Calculated properties

When a Zn atom (neighbours O at 1.89, 1.91, 1.96 and 2.16 Å; nearest metal In at 3.10 Å; 4.48 Å from the defect) at interstitial H (charge 0; as H on metal; nearest metals Zn at 1.7 Å, In at 2.6 Å, In at 2.8 Å, In at 3.0 Å and Ga at 3.2 Å) in a-InGaZnO4 at a low density of 4.75 g/cm³ is calculated with LAK on r2SCAN geometries (remark: a learned potential made the glass; the structure isn't a minimum in HSE06; this form is never the stable one in HSE06), the s-projected atomic spin population (PAW sphere) is 0.000 electrons, the p contribution to the atom's net spin in its projector augmented-wave (PAW) sphere is 0.003 electrons and the spin-up minus spin-down d occupation in the atom's PAW sphere is 0.005 electrons.